First-principles data

Ti$_3$Cu$_2$Ga (110) (P4/mmm), 7.9-Å-thick slab by DFT-PBEsol => average DOS within approximately ±0.2 eV of the Fermi level 1.287 states/eV per atom
Hf$_2$ZrTaS$_8$ (C2/m), atomically thin sheet, thickness 1 layer by HSE06+D3(BJ) => average DOS within approximately ±0.2 eV of the Fermi level 0.364 states/eV per atom
ordered Mg$_{0.5}$Zn$_{0.5}$Hf$_{0.5}$Zr$_{0.5}$ (P4mm) by HISS+SOC => average DOS within approximately ±0.2 eV of the Fermi level 0.672 states/eV per atom, average band velocity magnitude at E$_F$ 3.772 10⁵ m/s
PtAg (P-3m1), (10-10) surface, 9.6 Å film by DFT (r2SCAN) (remark: doubtful: the cells may differ in a second way, such as a distortion that only some of them made, so their differences needn't come from the stated change) => average DOS within approximately ±0.2 eV of the Fermi level 0.703 states/eV per atom
ZrTiGe (001) (I4/mmm), 22.3-Å-thick slab by BEEF-vdW => average DOS within approximately ±0.2 eV of the Fermi level 1.085 states/eV per atom
Ag2Al (P4/nmm), (001) surface, 12.0 Å film by r²SCAN+rVV10 => average DOS within approximately ±0.2 eV of the Fermi level 0.397 states/eV per atom
Ti2AgAl3 (P3m1), (11-20) surface, 4.4 Å film by DFT-PBEsol => average DOS within approximately ±0.2 eV of the Fermi level 0.874 states/eV per atom
V$_2$Sn (101) (I4/mmm), 9.1-Å-thick slab by DFT (LDA) => average DOS within approximately ±0.2 eV of the Fermi level 1.239 states/eV per atom, largest atomic spin magnetic moment 0.000 μ_B
MoRu$_6$, thin film exposing the (001) face, thickness ≈ 12 Å, indexed as {210} in the underlying cubic cell, Ni substituted for the outermost Ru by HISS => average DOS within approximately ±0.2 eV of the Fermi level 0.657 states/eV per atom
HfTaC$_2$ (101) (P4/nmm), 9.0-Å-thick slab by r²SCAN+SOC => average DOS within approximately ±0.2 eV of the Fermi level 0.207 states/eV per atom
Zr5FePt2 (Pbam), (100) surface, 10.7 Å film by DFT (r2SCAN) => average DOS within approximately ±0.2 eV of the Fermi level 0.750 states/eV per atom
Au5Ag2 (C2/c), (100) surface, 12.8 Å film by DFT-PBEsol => average DOS within approximately ±0.2 eV of the Fermi level 0.270 states/eV per atom
HfNbInC (P-3m1), (11-20) surface, 4.8 Å film by DFT-PBEsol => average DOS within approximately ±0.2 eV of the Fermi level 0.677 states/eV per atom
IrCoGa2 (P4/mmm), (110) surface, 8.3 Å film by hybrid DFT (HSE06) => average DOS within approximately ±0.2 eV of the Fermi level 0.207 states/eV per atom, spin polarisation near the Fermi level 18.32 %, largest atomic spin magnetic moment 1.861 μ_B
VCr2Mn (I4/mmm) by r²SCAN-L => average DOS within approximately ±0.2 eV of the Fermi level 0.619 states/eV per atom
TiCo (010) (Pnma), 12.2-Å-thick slab by hybrid DFT (HSE06) => average DOS within approximately ±0.2 eV of the Fermi level 0.473 states/eV per atom
TaW$_2$Mo (110) (P4mm), 9.0-Å-thick slab by hybrid DFT (HSE06) => average DOS within approximately ±0.2 eV of the Fermi level 0.534 states/eV per atom
VMo$_4$ (010) (C2/m), 6.6-Å-thick slab by DFT-PBEsol => average DOS within approximately ±0.2 eV of the Fermi level 1.109 states/eV per atom
AuNiBi2 (P-3m1), (10-10) surface, 15.0 Å film by HSEsol+SOC (remark: doubtful) => average DOS within approximately ±0.2 eV of the Fermi level 0.367 states/eV per atom
Sr$_2$Ca$_2$Mg (I4/mmm) by DFT-PBEsol => average DOS within approximately ±0.2 eV of the Fermi level 1.155 states/eV per atom
YbAl$_3$, thin film exposing the (311) face, thickness of about 8 Å, with substitution of the outermost Al by In by hybrid DFT (HSE06) => average DOS within approximately ±0.2 eV of the Fermi level 0.369 states/eV per atom
Co$_2$AlGe$_2$, thin film exposing the (0001) face, approximately 9 Å thick, indexed in the ordered unit cell, with Ga on the outermost Ge sites by DFT-PBEsol => average DOS within approximately ±0.2 eV of the Fermi level 0.739 states/eV per atom
Sc$_2$NiAs (010) (Amm2), 3.7-Å-thick slab by DFT (LDA) => average DOS within approximately ±0.2 eV of the Fermi level 1.179 states/eV per atom
RuSn$_4$ (Ccce) by optB86b-vdW (remark: doubtful) => average DOS within approximately ±0.2 eV of the Fermi level 0.524 states/eV per atom